When Cu₈Ru intermetallic (space group I4/mmm) is calculated with r2SCAN+SOC, the density of states within about 0.2 eV of the Fermi level is 0.642 states/eV per atom.

We ran HSE12 on YTi₂Ir₂ intermetallic (space group I4/mmm) and found that its density of states within about 0.2 eV of the Fermi level is 0.677 states/eV per atom.

When Zr2N (space group I41/amd) is calculated with optB88-vdW, the density of states within about 0.2 eV of the Fermi level is 0.429 states/eV per atom.

We ran r2SCAN+SOC on Hg2PoTe (space group P4/mmm) (+3% uniaxial strain along [110], other dimensions held) and found that its density of states within about 0.2 eV of the Fermi level is 0.581 states/eV per atom, its mean Fermi velocity is 6.566 10⁵ m/s and its uniaxial stress, positive in tension is 1.872 GPa.

When Fe₄Co₂PdNi intermetallic (space group P4mm) (+2% uniaxial strain along [110]) is calculated with GGA-PBEsol, the density of states within about 0.2 eV of the Fermi level is 0.981 states/eV per atom, the spin polarisation near the Fermi level is -70.24 % and the largest spin moment on one atom is 2.838 μB.

When the mercury zinc arsenide HgZn₄As₃ (space group R3̄m) (on the lattice of NaZn4As3) is calculated with vdW-DF-C09, the density of states within about 0.2 eV of the Fermi level is 0.270 states/eV per atom.

We ran r2SCAN-L on TaNbCo₅Ni intermetallic (space group P4/mmm) and found that its density of states within about 0.2 eV of the Fermi level is 0.909 states/eV per atom.

When cubic Laves phase NbCo₂ is calculated with HSE, the density of states within about 0.2 eV of the Fermi level is 0.810 states/eV per atom.

When Mo7Al (space group Fm-3m) is calculated with r²SCAN (remark: doubtful), the density of states within about 0.2 eV of the Fermi level is 0.934 states/eV per atom.

We ran r2SCAN+rVV10 on the silver nickel aluminum telluride AgNi₂AlTe₄ (space group I4̄2m) and found that its density of states within about 0.2 eV of the Fermi level is 0.650 states/eV per atom.

We ran r2SCAN+rVV10 on the titanium zirconium vanadium telluride TiZrVTe₆ (space group Cm) (+0.8% biaxial strain in the (001) plane) and found that its density of states within about 0.2 eV of the Fermi level is 0.363 states/eV per atom, its spin polarisation near the Fermi level is 42.17 %, its largest spin moment on one atom is 1.898 μB, its energy relative to the unstrained cell is 0.735 meV/atom and its mean in-plane stress, positive in tension is 0.526 GPa.

We ran r²SCAN on Mn₄Cu₃Al intermetallic (space group Immm) and found that its density of states within about 0.2 eV of the Fermi level is 0.712 states/eV per atom.

We ran r²SCAN on NiCuAl2 (space group Cmme) and found that its density of states within about 0.2 eV of the Fermi level is 0.294 states/eV per atom.

When ScWMo₄ intermetallic (space group C2/m) (+2% uniaxial strain along [001]) is calculated with GGA-PBEsol, the density of states within about 0.2 eV of the Fermi level is 0.692 states/eV per atom, the energy relative to the unstrained cell is 6.076 meV/atom and the uniaxial stress, positive in tension is 5.911 GPa.

When Ru4CoAl5 (space group P4/mmm) is calculated with r²SCAN, the density of states within about 0.2 eV of the Fermi level is 0.660 states/eV per atom.

We ran r²SCAN on the yttrium iron carbide Y₂FeC (space group Immm) and found that its density of states within about 0.2 eV of the Fermi level is 0.484 states/eV per atom, its mean Fermi velocity is 3.414 10⁵ m/s, its spin polarisation near the Fermi level is -9.43 % and its largest spin moment on one atom is 1.774 μB.

We ran GGA-PBEsol on WAg₂Co intermetallic (space group Cmcm) and found that its density of states within about 0.2 eV of the Fermi level is 0.951 states/eV per atom.

When the zirconium iridium silicide Zr₂IrSi₂ (space group Immm) is calculated with DFT-LDA (remark: doubtful: the average over energy may be far from the value at the Fermi level itself, and can even change the other way), the density of states within about 0.2 eV of the Fermi level is 0.563 states/eV per atom.

When the gold antimonide Au₃Sb₂ (space group Ibam) is calculated with BEEF-vdW, the density of states within about 0.2 eV of the Fermi level is 0.421 states/eV per atom.

When the titanium molybdenum nitride TiMoN₂ (space group P3̄m1) is calculated with GGA-PBEsol, the density of states within about 0.2 eV of the Fermi level is 0.280 states/eV per atom.

When Co₂Pt₃ intermetallic (space group C2/m) is calculated with r²SCAN, the density of states within about 0.2 eV of the Fermi level is 0.793 states/eV per atom, the spin polarisation near the Fermi level is -57.93 % and the largest spin moment on one atom is 2.085 μB.

When L12 titanium trialuminide is calculated with GGA-PBEsol, the density of states within about 0.2 eV of the Fermi level is 0.592 states/eV per atom and the mean Fermi velocity is 5.206 10⁵ m/s.

When Fe₃RhPt₂ intermetallic (space group P3m1) is calculated with HSE, the density of states within about 0.2 eV of the Fermi level is 0.436 states/eV per atom, the spin polarisation near the Fermi level is -35.64 % and the largest spin moment on one atom is 3.358 μB.

When TaCu₃ intermetallic (space group Fm3̄m) is calculated with vdW-DF2, the density of states within about 0.2 eV of the Fermi level is 0.360 states/eV per atom and the mean Fermi velocity is 4.573 10⁵ m/s.